Simulation summary

Formula & Space group & Case & Functional & Remark & Result \\
\hline
AlGaInTe$_3$ & Cm, no. 8 & ε$_{biax}$ = +2.4% in the (001) plane & PET-MAD-S 1.6+D3(BJ) (machine-learned potential) & - & E$_{strain}$ 6.273 meV per atom; average in-plane stress (tensile positive) 1.179 GPa \\
Mo3Co4Sn2 & P-3m1 & +3.38% shear strain between [1-100] and [0001] & PET-OMat-S (machine-learned potential) & - & E$_{strain}$ 1.194 meV per atom; τ 0.729 GPa \\
Ag$_4$SrZn & P$\bar{6}$m2, no. 187 & ε$_{biax}$ = +2% in the (0001) plane & DFT-PBEsol & - & E$_{strain}$ 5.493 meV per atom; average in-plane stress (tensile positive) 2.053 GPa \\
AsBa$_2$F$_2$PRu$_2$ & Imma, no. 74 & strained +1.5% in shear between [100] and [001] & DFT-r2SCAN & - & E$_{strain}$ 0.536 meV per atom; τ 0.576 GPa \\
Hf4ZnGaN2 & P-6m2 & +3% uniaxial strain along [11-20] & PET-OMAD-S (machine-learned potential) & - & E$_{strain}$ 7.901 meV per atom; stress along the uniaxial loading direction (positive for tension) 5.489 GPa \\
kesterite-type Cu$_2$S$_4$SnZn & - & [110] axis strained uniaxially by -2.4% & vdW-DF2 & - & E$_{strain}$ 2.840 meV per atom; stress along the uniaxial loading direction (positive for tension) -1.650 GPa \\
InMn$_2$Rh$_3$ & P4/mmm, no. 123 & [001] axis strained uniaxially by -0.8% & MACE-MPA-0 (machine-learned potential) & - & E$_{strain}$ 0.344 meV per atom; stress along the uniaxial loading direction (positive for tension) -0.934 GPa \\
Hf3FeRh2 & P4/mmm & +1.2% biaxial strain in the (001) plane & DFT-r2SCAN & doubtful & E$_{strain}$ 2.223 meV per atom \\
Cl$_3$Si & R$\bar{3}$, no. 148 & ε$_{biax}$ = -0.8% in the (0001) plane & rev-vdW-DF2 & - & E$_{strain}$ 0.513 meV per atom; average in-plane stress (tensile positive) -0.194 GPa \\
LaIrAs & I41md & -4.5% uniaxial strain along [100] & DFT-r2SCAN & - & E$_{strain}$ 12.07 meV per atom; stress along the uniaxial loading direction (positive for tension) -4.013 GPa \\
Pb$_7$Se$_8$Sn & Fm$\bar{3}$m, no. 225 & ε$_{biax}$ = -0.5% in the (001) plane & DFT-r2SCAN & - & E$_{strain}$ 0.698 meV per atom; average in-plane stress (tensile positive) -0.727 GPa \\
O$_3$W & P$\bar{4}$2$_1$m, no. 113 & [001] axis strained uniaxially by -1.6% & DFT-r2SCAN & - & E$_{strain}$ 1.433 meV per atom; stress along the uniaxial loading direction (positive for tension) -1.611 GPa \\